According to LAK, ScInAl<sub>2</sub>O<sub>6</sub> in R3, #146 (remark: doubtful: it includes the strain energy of another functional's geometry) has a ΔE<sub>mix</sub> vs. R3c ScAlO<sub>3</sub> and R3c InAlO<sub>3</sub> of 4.007 meV atom⁻¹.